Simulation summary

ωB97M-V/C-PCM//B3LYP-D4 predicts that the aqueous cleavage of the Si-Ge bond of Si(OH)3-Ge(SiH3)3 (a cluster model of SiGe) by F⁻ (3 further explicit waters, etchant at 1 mol/L, associative path) (remark: this method missed its lab check; ωB97M-V's barriers for Ge and SiGe are far above those from measured etch rates) has a Gibbs energy barrier at 25 °C (largest rise from the reactants or any minimum reached first) of 39.4 kJ/mol and a log10 of the Eyring rate per bond in s⁻¹ (25 °C, 1 mol/L of etchant) of 5.9.

PBE0-D3(BJ)/SMD//B3LYP-D4 predicts that aqueous Al-As scission with OH⁻ as the etching species (Al(OH)2(H2O)-AsH2 cluster for AlAs) (3 further explicit waters, etchant at 1 mol/L, hydrolysis) (remark: this method missed its lab check; the metal has fewer neighbors than in many solids, so may react far more easily than its film; the metal may hold too few waters; ωB97M-V's barriers on metals are below measured ones) has a Gibbs energy barrier at 25 °C (largest rise from the reactants or any minimum reached first) of 24.4 kJ/mol and a log10 of the Eyring rate per bond in s⁻¹ (25 °C, 1 mol/L of etchant) of 8.5.

ωB97M-V/C-PCM//B3LYP-D4 predicts that the aqueous-phase oxidation of the Si-H bond of an edge SiH-H unit of a Si₁₀ cage cut from crystalline silicon and terminated with H, as on Si(100), by NH3-containing H2O2 (3 further explicit waters, etchant at 1 mol/L, its parts already together, multistep oxidation) (remark: this method missed its lab check; probably too high, as this functional overestimates saddles with a long O-O bond) has a Gibbs energy barrier at 25 °C (largest rise from the reactants or any minimum reached first) of 115.6 kJ/mol and a log10 of the Eyring rate per bond in s⁻¹ (25 °C, 1 mol/L of preassociated etchant) of -7.5.

ωB97M-V/SMD//B3LYP-D4 gives the aqueous cleavage of the Si-Sb bond of Si(OH)3-SbH2 (a cluster model of antimony-doped silicon) by water (3 further explicit waters, in pure water, associative path) (remark: this method missed its lab check) a Gibbs energy barrier at 25 °C (largest rise from the reactants or any minimum reached first) of 60.5 kJ/mol and a log10 of the Eyring rate per bond in s⁻¹ (25 °C, in pure water) of 2.2.

r2SCAN-D4/SMD//B3LYP-D4 predicts that the oxidative attack of H2O2 on the Si–Si bond of SiF3–SiH2SiH3 (a cluster representing silicon) in water (3 further explicit waters, etchant at 1 mol/L, multistep oxidation) (remark: this method missed its lab check) has a Gibbs energy barrier at 25 °C (largest rise from the reactants or any minimum reached first) of 25.2 kJ/mol and a log10 of the Eyring rate per bond in s⁻¹ (25 °C, 1 mol/L of etchant) of 8.4.

DLPNO-CCSD(T)/CBS//B3LYP-D4 plus ωB97M-V/SMD solvation gives H3PO4 attack on a Si(OH)2F-OSiH3 cluster representing SiO2 with Si–O bond rupture in aqueous medium (1 further explicit water, etchant at 1 mol/L, associative path) (remark: this method missed its lab check) a Gibbs energy barrier at 25 °C (largest rise from the reactants or any minimum reached first) of 67.5 kJ/mol and a log10 of the Eyring rate per bond in s⁻¹ (25 °C, 1 mol/L of etchant) of 1.0.

ωB97M-V/SMD//B3LYP-D4 gives Ge–Ge bond rupture on OH⁻ attack in aqueous medium (germanium represented by the cluster GeH2(GeH3)–GeH3) (4 further explicit waters, etchant at 1 mol/L, direct path with no adduct) (remark: this method missed its lab check; ωB97M-V's barriers for Ge and SiGe are far above those from measured etch rates) a Gibbs energy barrier at 25 °C (largest rise from the reactants or any minimum reached first) of 109.4 kJ/mol, a log10 of the Eyring rate per bond in s⁻¹ (25 °C, 1 mol/L of etchant) of -6.4 and a log10 of the second-order Eyring rate constant per bond in L mol⁻¹ s⁻¹ (25 °C, dilute limit) of -6.4.

PBE0-D3(BJ)/SMD//B3LYP-D4 predicts that the aqueous cleavage of the Si-C bond of Si(OH)-CH2 at a corner of the cage Si4(CH2)6, whose other corners bear H (a cluster model of SiC) by water (3 further explicit waters, in pure water, a second alternative to the lowest path found, direct path with no adduct) (remark: this method missed its lab check) has a Gibbs energy barrier at 25 °C (largest rise from the reactants or any minimum reached first) of 200.0 kJ/mol.

ωB97M-V/SMD//B3LYP-D4 gives the OH⁻/N(CH3)4⁺ etching of the Ge-H bond of the GeH2(GeH3)-H cluster (model for Ge) in water (3 further explicit waters, etchant at 1 mol/L, its parts already together, direct path with no adduct) (remark: this method missed its lab check; rough, as its top isn't a saddle; ωB97M-V's barriers for Ge and SiGe are far above those from measured etch rates) a Gibbs energy barrier at 25 °C (largest rise from the reactants or any minimum reached first) of 111.0 kJ/mol and a log10 of the Eyring rate per bond in s⁻¹ (25 °C, 1 mol/L of preassociated etchant) of -6.6.

ωB97M-V/SMD//B3LYP-D4 gives the Si–C cleavage reaction Si(OSiH3)2(OH)–CH3 + OH⁻ + N(CH3)4⁺ in water (cluster model of low-κ OSG) (3 further explicit waters, etchant at 1 mol/L, its parts already together, associative path) (remark: this method missed its lab check; B3LYP-D4 and ωB97M-V disagree, so the saddle may be misplaced) a Gibbs energy barrier at 25 °C (largest rise from the reactants or any minimum reached first) of 139.1 kJ/mol and a log10 of the Eyring rate per bond in s⁻¹ (25 °C, 1 mol/L of preassociated etchant) of -11.6.

ωB97M-V/C-PCM//B3LYP-D4 gives NH3-facilitated water attack on cluster-modeled SiGe (GeH(SiH3)(OH)-SiH3) with Ge-Si bond rupture in an aqueous medium (3 further explicit waters, etchant at 1 mol/L, associative path) (remark: this method missed its lab check; ωB97M-V's barriers for Ge and SiGe are far above those from measured etch rates) a Gibbs energy barrier at 25 °C (largest rise from the reactants or any minimum reached first) of 127.6 kJ/mol and a log10 of the Eyring rate per bond in s⁻¹ (25 °C, 1 mol/L of etchant) of -9.6.

ωB97M-V/C-PCM//B3LYP-D4 predicts that aqueous-phase rupture of the Si–O linkage by the HF/H3O⁺ pair in aluminum silicate modeled as the cluster Si(OH)3-OAl(OH)2(H2O) (3 further explicit waters, etchant at 1 mol/L, its parts already together, associative path) (remark: this method missed its lab check; the metal has fewer neighbors than in many solids, so may react far more easily than its film; the metal may hold too few waters; forms with a further bridge, which can be much lower, were left out) has a Gibbs energy barrier at 25 °C (largest rise from the reactants or any minimum reached first) of 57.0 kJ/mol and a log10 of the Eyring rate per bond in s⁻¹ (25 °C, 1 mol/L of preassociated etchant) of 2.8.

r2SCAN-D4/SMD//B3LYP-D4 gives the aqueous cleavage of the Ga-As bond of Ga(OH)2(H2O)-AsH2 (a cluster model of GaAs) by water (3 further explicit waters, in pure water, hydrolysis) (remark: this method missed its lab check; the metal has fewer neighbors than in many solids, so may react far more easily than its film; the metal may hold too few waters; ωB97M-V's barriers on metals are below measured ones) a Gibbs energy barrier at 25 °C (largest rise from the reactants or any minimum reached first) of 63.6 kJ/mol and a log10 of the Eyring rate per bond in s⁻¹ (25 °C, in pure water) of 1.7.

DLPNO-CCSD(T)/CBS//B3LYP-D4 plus ωB97M-V/SMD solvation predicts that the aqueous cleavage of the Si-C bond of Si(OH)3-CH3 (a cluster model of a low-k organosilicate) by OH⁻ (4 further explicit waters, etchant at 1 mol/L, associative path) (remark: this method missed its lab check; B3LYP-D4 and ωB97M-V disagree, so the saddle may be misplaced) has a Gibbs energy barrier at 25 °C (largest rise from the reactants or any minimum reached first) of 135.9 kJ/mol and a log10 of the Eyring rate per bond in s⁻¹ (25 °C, 1 mol/L of etchant) of -11.0.

LC-ωPBE-D3(BJ)/SMD//B3LYP-D4 gives the aqueous cleavage of the Si-O bond of Si(OH)2F-OSi(OH)3 (a cluster model of SiO2) by F⁻ (2 further explicit waters, etchant at 1 mol/L, associative path) (remark: this method missed its lab check) a Gibbs energy barrier at 25 °C (largest rise from the reactants or any minimum reached first) of 65.2 kJ/mol and a log10 of the Eyring rate per bond in s⁻¹ (25 °C, 1 mol/L of etchant) of 1.4.

LC-ωPBE-D3(BJ)/SMD//B3LYP-D4 gives Ge–O bond cleavage in Ge(OH)3-OSiH3 (a cluster model of SiGe oxide) by HF in aqueous solution (2 further explicit waters, etchant at 1 mol/L, associative path) (remark: this method missed its lab check) a Gibbs energy barrier at 25 °C (largest rise from the reactants or any minimum reached first) of 41.1 kJ/mol and a log10 of the Eyring rate per bond in s⁻¹ (25 °C, 1 mol/L of etchant) of 5.6.

PBE0-D3(BJ)/SMD//B3LYP-D4 predicts that the aqueous cleavage of the In-N bond of InF2(H2O)-NHIn(OH)2(H2O) (a cluster model of InN) by HF (3 further explicit waters, etchant at 1 mol/L, a path on which the metal first binds the new group) (remark: this method missed its lab check; the metal has fewer neighbors than in many solids, so may react far more easily than its film; the metal may hold too few waters; ωB97M-V's barriers on metals are below measured ones; forms with a further bridge, which can be much lower, were left out) has a Gibbs energy barrier at 25 °C (largest rise from the reactants or any minimum reached first) of 70.6 kJ/mol and a log10 of the Eyring rate per bond in s⁻¹ (25 °C, 1 mol/L of etchant) of 0.4.

DLPNO-CCSD(T)/CBS//B3LYP-D4 plus ωB97M-V/SMD solvation predicts that the aqueous cleavage of the Si-Si bond of SiH(SiH3)2-SiH3 (a cluster model of silicon) by OH⁻ (4 further explicit waters, etchant at 1 mol/L, associative path) (remark: this method missed its lab check) has a Gibbs energy barrier at 25 °C (largest rise from the reactants or any minimum reached first) of 66.2 kJ/mol and a log10 of the Eyring rate per bond in s⁻¹ (25 °C, 1 mol/L of etchant) of 1.2.

r2SCAN-D4/SMD//B3LYP-D4 predicts that the reaction of Si(NH2)2(OH)-N(SiH3)2 (cluster model of silicon nitride) with HO2⁻ in water that cleaves the Si-N bond of the cluster while leaving the O-O bond of HO2⁻ intact (3 further explicit waters, etchant at 1 mol/L, an alternative to the lowest path found, associative path) (remark: this method missed its lab check; ωB97M-V's Si-N barriers are far below those from measured etch rates) has a Gibbs energy barrier at 25 °C (largest rise from the reactants or any minimum reached first) of 55.9 kJ/mol.

LC-ωPBE-D3(BJ)/SMD//B3LYP-D4 predicts that hydrolytic cleavage of the aluminum–nitrogen bond of the AlN model compound Al(OH)2(H2O)-NH2 by H3O⁺ in aqueous acid (3 further explicit waters, etchant at 1 mol/L, hydrolysis) (remark: this method missed its lab check; the metal has fewer neighbors than in many solids, so may react far more easily than its film; the metal may hold too few waters; ωB97M-V's barriers on metals are below measured ones) has a Gibbs energy barrier at 25 °C (largest rise from the reactants or any minimum reached first) of 40.9 kJ/mol and a log10 of the Eyring rate per bond in s⁻¹ (25 °C, 1 mol/L of etchant) of 5.6.

r2SCAN-D4/SMD//B3LYP-D4 predicts that the aqueous oxidation of the Si-Si bond of SiH(SiH3)F-SiH3 (a cluster model of silicon) by HO2⁻ (3 further explicit waters, etchant at 1 mol/L, multistep oxidation) (remark: this method missed its lab check; another of the molecules may react from a side branch more easily) has a Gibbs energy barrier at 25 °C (largest rise from the reactants or any minimum reached first) of 20.5 kJ/mol and a log10 of the Eyring rate per bond in s⁻¹ (25 °C, 1 mol/L of etchant) of 9.2.

ωB97M-V/C-PCM//B3LYP-D4 gives the wet-etch step in which aqueous HF cleaves the Si-Si bond of the SiF3-Si(SiH3)2GeH3 cluster representing SiGe (3 further explicit waters, etchant at 1 mol/L, associative path) (remark: this method missed its lab check; B3LYP-D4 and ωB97M-V disagree, so the saddle may be misplaced) a Gibbs energy barrier at 25 °C (largest rise from the reactants or any minimum reached first) of 112.9 kJ/mol and a log10 of the Eyring rate per bond in s⁻¹ (25 °C, 1 mol/L of etchant) of -7.0.

LC-ωPBE-D3(BJ)/SMD//B3LYP-D4 predicts that Y-O bond scission by aqueous HF2⁻ in Y(OH)2(H2O)-OSi(OH)3 (a model cluster for Y silicate) (3 further explicit waters, etchant at 1 mol/L, a path on which the metal first binds the new group) (remark: this method missed its lab check; the metal has fewer neighbors than in many solids, so may react far more easily than its film; the metal may hold too few waters; ωB97M-V's barriers on metals are below measured ones; forms with a further bridge, which can be much lower, were left out) has a Gibbs energy barrier at 25 °C (largest rise from the reactants or any minimum reached first) of 32.3 kJ/mol and a log10 of the Eyring rate per bond in s⁻¹ (25 °C, 1 mol/L of etchant) of 7.1.

LC-ωPBE-D3(BJ)/SMD//B3LYP-D4 predicts that the aqueous oxidation of the Si-Si bond of Si(SiH3)(OH)2-SiH3 (a cluster model of silicon) by H2O2 (1 further explicit water, etchant at 1 mol/L, multistep oxidation) (remark: this method missed its lab check) has a Gibbs energy barrier at 25 °C (largest rise from the reactants or any minimum reached first) of 112.3 kJ/mol and a log10 of the Eyring rate per bond in s⁻¹ (25 °C, 1 mol/L of etchant) of -6.9.